At the HSE06 ΔSCF on r²SCAN geometries level, the metal atom (of those within 4 Å) whose 1s level changes most at an O vacancy (charge +2) in amorphous In-Zn mixed oxide with a molar In-to-Zn ratio of 1:3 (remark: not checked against measurements; a learned potential made the glass; some sites include a lasting rearrangement of the glass) shows a Zn 2p binding energy shift scatter (1σ, 15 sites where the selected atom is Zn) of 0.22 eV.

At the DFT-HSE06 level, a Mo interstitial in tetragonal lead titanium oxide (remark: a lower state may be missing; less sure for a partly filled d or f shell; an unsure finite-size correction; the host's gap is unsure; this method missed its lab check) shows a trap level E_t − E_v (6+/5+) of 0.68 eV and a trap depth E_c − E_t (6+/5+) of 2.46 eV.

At the r²SCAN on r²SCAN+rVV10 geometries level, an unsupported 12-cation-layer (001) slab cleaved from ferroelectric o-HfO2 (Pca21) (polar axis c, with 2 H2O taken up on each face and 1 × (H⁺ taken off on the positive face and H⁺ added on the negative face) per 26 Å² cell) (remark: not checked against measurements) shows a specific surface energy (mean of both faces, relative to the crystal and free H2O at 0 K) of -0.22 J m-2, an E − E_ref (ref.: bulk monoclinic P21/c with isolated H2O at 0 K) of 32.2 meV per cation and an energy of the uncleaved crystal above the bulk monoclinic phase (space group P21/c) of 61.7 meV per cation.

According to rev-vdW-DF2, an atomic I overlayer on the Al-terminated γ-TiAl(110) surface (1.37 nm² cell) (remark: not checked against measurements) has a ΔE_f per adsorbate at 0.7 nm^-2 vs. I2(g), mean of -1.47 eV, a ΔE_f per adsorbate at 2.2 nm^-2 vs. I2(g), mean of -1.48 eV and a ΔE_f per adsorbate at 3.7 nm^-2 vs. I2(g), mean of -1.50 eV.

At the DFT-HSE06 level, a F interstitial in alpha-quartz silicon(IV) oxide in P3221 (charge 0, spin 1/2, about C1 symmetry, nucleus: Si with 4 O at 1.61 to 1.62 Å, 6.52 Å from the atom with the most spin) (remark: the isotropic part lacks core polarization) shows an A_iso(²⁹Si) of -1.31 MHz and an anisotropic ²⁹Si hyperfine constant b (A∥ = a + 2b) of -0.21 MHz.

At the DFT-r2SCAN level, the O2 interstitial in amorphous InGaZnO4 with a low mass density of 5.53 g cm⁻³ (at a site beside a void where it rests at charge 0 as a triplet O2 molecule, with O bonded to no metal, and O bonded to Zn at 2.38 Å) (remark: a learned potential made the glass; not checked against measurements, and a related check on crystals missed; one site in one model; in a larger cell the conduction band may take its electrons) shows an effective U parameter (correlation energy) of 0.25 eV.

According to scalar-relativistic r²SCAN, an isolated pair of neutral As and Kr atoms (lowest electronic state found, positive if the Kr end is positive) has an electric dipole moment at an internuclear distance of 2.2 Å of 3.09 D, an electric dipole moment at an internuclear distance of 2.4 Å of 2.66 D, an electric dipole moment at an internuclear distance of 2.6 Å of 1.48 D, an electric dipole moment at an internuclear distance of 2.8 Å of 1.05 D, an electric dipole moment at an internuclear distance of 3 Å of 0.72 D and an electric dipole moment at an internuclear distance of 3.25 Å of 0.42 D.

At the ωB97M-V/C-PCM//B3LYP-D4 level, aq. H2SO5 oxidation of Ge(SiH3)(OH)2-SiH3 (Ge-Si bond, SiGe cluster model) (3 further explicit waters, etchant at 1 mol/L, its parts already together, multistep oxidation) (remark: this method missed its lab check; the change with temperature is unreliable; a lower path may exist; ωB97M-V's barriers for Ge and SiGe are far above those from measured etch rates) shows a decadic logarithm of the Eyring–Polanyi rate per bond in s⁻¹ at 80 °C with the pre-formed etchant complex at 1 mol dm⁻³ of -2.5 and a decadic logarithm of the Eyring–Polanyi rate per bond in s⁻¹ at 130 °C with the pre-formed etchant complex at 1 mol dm⁻³ of -1.8.

At the HSE06-D3(BJ)//r²SCAN+rVV10 with a ωB97M-V cluster correction level, the reaction Ge2H6(g) → GeH3* + GeH3* (dissociative adsorption; GeH3 goes to the Si atom and GeH3 to the As atom) at the two atoms of one dimer (bare Si and bare As) on otherwise H-covered Si(001)-2×1 (2.36 nm² cell) (remark: not checked against measurements) shows a reactant adsorption energy (negative if bound) of -0.57 eV.

According to RPBE on rescaled rev-vdW-DF2 geometries, carbon interstitial in the subsurface region of TaSi2(10-12) (Si-terminated) (1.0 C atoms/nm², most stable site up to 2.15 Å deep) (remark: the same calculation in rev-vdW-DF2 missed its lab check on pure metals) has an E_abs (C reference: CH4(g) − 2 H2(g), exothermic if < 0) of 2.70 eV and an E − E(C on surface) of 0.48 eV.

According to optB88-vdW//r²SCAN+rVV10, MoO2Cl2 adsorbed on a full inhibitor layer of dichlorodimethylsilane (bound by SiMe2Cl2 + H* → SiC2H6Cl* + HCl; 2.6 per nm²), less one molecule per cell, on amorphous Si3N4 with 4.3 NH2 and 4.3 NH per nm² (1.16 nm² cell) (remark: not checked against measurements; one patch of a glass that a learned potential made; the slab has a lower form) has an E_ads of the molecule (negative = bound) of -1.26 eV.

According to RPBE on rescaled r²SCAN geometries, a free-standing [001] nanowire (d = 0.57 nm) of nickel monosilicide in Pnma (12 atoms per repeat, as Ni6Si6, 300 K, current along the wire) (remark: not checked against measurements; partly reconstructed from the ideal cut; functionals differ widely on its moments; its moments gain little, and may vanish with more k-points) has a ballistic conductance of 1.46 G₀, an area-normalized ballistic conductance of 0.429 ×10¹⁵ S/m², a ballistic conductance per unit area normalised by its bulk value of 0.876, a ratio of electrical conductivity to that of the bulk for a common constant relaxation time of 0.274 and a relative contribution of the majority spin channel to the total ballistic conductance of 58 %.

According to DFT-r2SCAN, P42/nmc-phase ZrO2 whose cation sites are 18.8% La and whose O sites are 4.69% vacant, the vacancies compensating the dopant (stress-free, one quasi-random Zr26La6O61 cell) (remark: not checked against measurements; the tetragonal cell is distorted, and is tetragonal only on average; nearer to cubic than to tetragonal) has a shortest pseudocubic lattice parameter of 5.212 Å, a length of the middle pseudocubic axis of 5.223 Å and a largest of the three pseudocubic cell lengths of 5.249 Å.

According to r²SCAN+rVV10, a free-standing rock-salt (Fm-3m) MgO(210) slab with 19 cation layers (bare) (remark: this method missed its lab check) has a percent change in the distance between cation planes 7 and 8 with respect to the bulk (counting inward from each surface and averaging the two) of 0.0 %, a percent change in the distance between cation planes 8 and 9 with respect to the bulk (counting inward from each surface and averaging the two) of -0.3 % and a percent change in the distance between cation planes 9 and 10 with respect to the bulk (counting inward from each surface and averaging the two) of 0.1 %.

According to transition-state theory on RPBE with rev-vdW-DF2's prefactor, Ta adatom on bare TiN(111), Ti-terminated (remark: the same calculation in r2SCAN+rVV10 missed its lab check on barriers; the program warned about an electronic state; the slab's magnetism may be an artefact) has a single-path hopping rate in the most favorable direction at 25 °C of 4.6e+08 s⁻¹, a single-path hopping rate in the most favorable direction at 100 °C of 2.4e+09 s⁻¹, a single-path hopping rate in the most favorable direction at 250 °C of 1.6e+10 s⁻¹ and a single-path hopping rate in the most favorable direction at 400 °C of 4.5e+10 s⁻¹.

At the RPBE level, an isolated Cu adatom on Co(0001) whose top layer contains Bi at a fraction of 1/4 (remark: the adatom is metastable, as it's lower once it enters or rearranges the surface; the added element's arrangement is assumed) shows an energy change for site exchange with a surface atom of -0.680 eV.